Calculated properties

bare Pnma-NiSi(010) (shortest cell edge along b), Cl atom (bonded to Mo) of intact adsorbed MoOCl4, coverage 0.89 per nm² by RPBE ΔSCF on r2SCAN+rVV10 geometries (remark: its lab check passed, but had no case like this; the thin slab distorts; the surface is metastable, as it has a lower form; at best metastable, as a reacted form is lower; a charge-transfer final state, so the main line may lie higher) → core-level Cl 2p3/2 binding energy (from the Fermi level, calibrated to one measured line) 197.55 eV
hydroxylated α-Al₂O₃(0001) termination with 15.3 μ-OH/nm², Cl atom (bonded to In; accepting an H bond from O; one of 3 alike) of intact adsorbed InCl3, coverage 0.73 per nm² by PBEsol ΔSCF on r2SCAN+rVV10 geometries (remark: its lab check passed, but had no case like this) → core-level Cl 2p3/2 binding energy (from the vacuum level of the adsorbate-free surface, calibrated to one measured line) 202.50 eV
bare Rh(111), Cl atom (bonded to 3 Rh of the surface) of reacted SiCl2 (split into ClSi (on Rh) and Cl (on Rh)), coverage 1.01 per nm² by RPBE ΔSCF on r2SCAN+rVV10 geometries (remark: its lab check passed, but had no case like this; other products may be lower) → core-level Cl 2p3/2 binding energy (from the Fermi level, calibrated to one measured line) 198.69 eV
amorphous HfO2 with 6.7 OH per nm², Cl atom (bonded to Si; accepting an H bond from O; one of 3 alike) of intact adsorbed SiCl4, coverage 0.84 per nm² by r2SCAN ΔSCF on r2SCAN+rVV10 geometries (remark: its lab check passed, but had no case like this; one small patch, and a learned potential made the glass; at best metastable, as a reacted form is lower) → core-level Cl 2p3/2 binding energy (from the vacuum level of the adsorbate-free surface, calibrated to one measured line) 202.93 eV
bare (111)-oriented iridium surface, Cl atom (in Cl2In; bonded to In, and to Ir of the surface) of reacted InCl3 (split into Cl2In (on Ir) and Cl (on Ir)), coverage 0.98 per nm² by RPBE ΔSCF on r2SCAN+rVV10 geometries (remark: its lab check passed, but had no case like this; other products may be lower) → core-level Cl 2p3/2 binding energy (from the Fermi level, calibrated to one measured line) 197.77 eV
pristine NiAl(110), Cl atom (bonded to 2 Al and Ni of the surface) of reacted SOCl2 (split into OS (on Al and Ni) and 2 × Cl (on Al and Ni)), coverage 1.08 per nm² by RPBE ΔSCF on r2SCAN+rVV10 geometries (remark: its lab check passed, but had no case like this; other products may be lower) → core-level Cl 2p3/2 binding energy (from the Fermi level, calibrated to one measured line) 198.79 eV
bare (0001)-oriented ruthenium surface, Cl atom (bonded to 3 Ru of the surface) of reacted SiMeCl3 (split into CH3Cl2Si (on Ru) and Cl (on Ru)), coverage 0.99 per nm² by RPBE ΔSCF on r2SCAN+rVV10 geometries (remark: its lab check passed, but had no case like this; other products may be lower) → core-level Cl 2p3/2 binding energy (from the Fermi level, calibrated to one measured line) 198.93 eV
bare (0001)-oriented cobalt surface, Cl atom (in Cl2MoO; bonded to Mo, and to Co of the surface) of reacted MoOCl4 (split into Cl2MoO (on Co) and 2 × Cl (on Co)), coverage 1.19 per nm² by PBEsol ΔSCF on r2SCAN+rVV10 geometries (remark: its lab check passed, but had no case like this; other products may be lower) → core-level Cl 2p3/2 binding energy (from the Fermi level, calibrated to one measured line) 198.76 eV
pristine RuAl(110), Cl atom (in Cl3OW; bonded to W, and to Al and 2 Ru of the surface) of reacted WOCl4 (split into Cl3OW (on Al and Ru) and Cl (on Al and Ru)), coverage 1.00 per nm² by RPBE ΔSCF on r2SCAN+rVV10 geometries (remark: its lab check passed, but had no case like this; other products may be lower) → core-level Cl 2p3/2 binding energy (from the Fermi level, calibrated to one measured line) 198.98 eV
bare (111)-oriented aluminum surface, Cl atom (in Cl3Hf; bonded to Hf; one of 3 alike) of the adsorbed product of the step HfCl4 → HfCl3* + Cl*, coverage 0.91 per nm² by RPBE ΔSCF on r2SCAN+rVV10 geometries (remark: its lab check passed, but had no case like this; the product may have lower forms) → core-level Cl 2p3/2 binding energy (from the Fermi level, calibrated to one measured line) 198.81 eV
bare (110)-oriented molybdenum surface, Cl atom (bonded to 3 Mo of the surface; one of 4 alike) of reacted WCl5 (split into ClW (on Mo) and 4 × Cl (on Mo)), coverage 0.89 per nm² by RPBE ΔSCF on r2SCAN+rVV10 geometries (remark: its lab check passed, but had no case like this; other products may be lower) → core-level Cl 2p3/2 binding energy (from the Fermi level, calibrated to one measured line) 199.40 eV
amorphous InGaZnO₄ bearing 6.9 OH groups per square nanometer, Cl atom (bonded to In, and to In of the surface) of intact adsorbed InCl3, coverage 0.86 per nm² by HSE06 ΔSCF on r2SCAN+rVV10 geometries (remark: its lab check passed, but had no case like this; one small patch, and a learned potential made the glass; the surface is metastable, as it has a lower form; partly dissociated, with a bond stretched by over 18%; a bond of the surface opens) → core-level Cl 2p3/2 binding energy (from the vacuum level of the adsorbate-free surface, calibrated to one measured line) 203.68 eV
β-Si₃N₄(0001) surface with 6.0 NH₂ and 6.0 NH groups per nm², Cl atom (in Cl2H2NZr; bonded to Zr; accepting an H bond from N; Cl-Zr 2.52 Å) of the adsorbed product of the step N-ZrCl3* + NH3 → N-ZrCl2(NH2)* + HCl (earlier: ZrCl4 binds at N-H and loses Cl as HCl), coverage 0.67 per nm² by r2SCAN ΔSCF on r2SCAN+rVV10 geometries (remark: its lab check passed, but had no case like this; the product may have lower forms) → core-level Cl 2p3/2 binding energy (from the vacuum level of the adsorbate-free surface, calibrated to one measured line) 201.90 eV
bare CoSi2(111), ending in a Si-Co-Si trilayer, Cl atom (bonded to Si and Co of the surface) of reacted MoCl5 (split into Cl3Mo (on Co and Si), Cl (on Co and Si) and Cl (on Si)), coverage 0.91 per nm² by PBEsol ΔSCF on r2SCAN+rVV10 geometries (remark: its lab check passed, but had no case like this; other products may be lower) → core-level Cl 2p3/2 binding energy (from the Fermi level, calibrated to one measured line) 198.83 eV
(-111)-oriented monoclinic ZrO₂ after surface hydroxylation (4.5 × 10¹⁴ OH/cm² in bridging sites), Cl atom (bonded to Hf; one of 2 alike) of intact adsorbed HfCl4, coverage 0.75 per nm² by PBEsol ΔSCF on r2SCAN+rVV10 geometries (remark: its lab check passed, but had no case like this; a bond of the surface opens) → core-level Cl 2p3/2 binding energy (from the vacuum level of the adsorbate-free surface, calibrated to one measured line) 203.09 eV
silanol-terminated SiO₂ (α-cristobalite, (101) face) with 4.9 single ≡Si–OH sites per nm², Cl atom (in Cl3HMoS; bonded to Mo; one of 3 alike) of the adsorbed product of the step O-MoCl4* + H2S → O-MoCl3(SH)* + HCl (earlier: MoCl5 binds at O-H and loses Cl as HCl), coverage 0.61 per nm² by r2SCAN ΔSCF on r2SCAN+rVV10 geometries (remark: its lab check passed, but had no case like this; the product may have lower forms) → core-level Cl 2p3/2 binding energy (from the vacuum level of the adsorbate-free surface, calibrated to one measured line) 204.86 eV
bare Cu(111), Cl atom (bonded to 3 Cu of the surface) of reacted Si(nPr)Cl3 (split into C3H7Cl2Si (on Cu) and Cl (on Cu)), coverage 1.14 per nm² by r2SCAN ΔSCF on r2SCAN+rVV10 geometries (remark: its lab check passed, but had no case like this; other products may be lower) → core-level Cl 2p3/2 binding energy (from the Fermi level, calibrated to one measured line) 198.31 eV
bare Si(100), with buckled dimers (p(2×2)), Cl atom (bonded to Si of the surface; one of 3 alike) of reacted GaCl3 (split into Ga (on Si) and 3 × Cl (on Si)), coverage 0.85 per nm² by r2SCAN ΔSCF on r2SCAN+rVV10 geometries (remark: its lab check passed, but had no case like this; other products may be lower) → core-level Cl 2p3/2 binding energy (from the vacuum level of the adsorbate-free surface, calibrated to one measured line) 204.11 eV
gaseous dichlorodioxotungsten (WO2Cl2), Cl atom (bonded to W; one of 2 alike), isolated molecule by PBEsol ΔSCF on r2SCAN+rVV10 geometries (remark: its lab check passed, but lacked some of these elements) → core-level Cl 2p3/2 binding energy (from the vacuum level, calibrated to one measured line) 206.88 eV, core-level Cl 2p3/2 binding-energy shift (relative to Cl bonded to H in gaseous HCl) -0.51 eV
pristine anatase TiO₂(101), Cl atom (in Cl3MoO; bonded to Mo; Cl-Mo 2.25 Å) of reacted MoOCl4 (split into Cl3MoO (on O and Ti) and Cl (on Ti)), coverage 0.86 per nm² by r2SCAN ΔSCF on r2SCAN+rVV10 geometries (remark: its lab check passed, but had no case like this; other products may be lower) → core-level Cl 2p3/2 binding energy (from the vacuum level of the adsorbate-free surface, calibrated to one measured line) 204.39 eV
AlN(0001) surface with 3/4 of the topmost Al atoms terminated by NH₂ and the remaining 1/4 by NH₃, Cl atom (bonded to Al; accepting an H bond from N) of intact adsorbed AlMe2Cl, coverage 1.00 per nm² by PBEsol ΔSCF on r2SCAN+rVV10 geometries (remark: its lab check passed, but had no case like this; the slab has an unscreened polarization field; the slab's own field lowers the top's lines by roughly 0.55 eV against the substrate's) → core-level Cl 2p3/2 binding energy (from the vacuum level of the adsorbate-free surface, calibrated to one measured line) 202.49 eV
pristine GaAs(110), Cl atom (bonded to Ga of the surface) of reacted SiH2Cl2 (split into ClH2Si (on As) and Cl (on Ga)), coverage 0.74 per nm² by PBEsol ΔSCF on r2SCAN+rVV10 geometries (remark: its lab check passed, but had no case like this; other products may be lower) → core-level Cl 2p3/2 binding energy (from the vacuum level of the adsorbate-free surface, calibrated to one measured line) 202.92 eV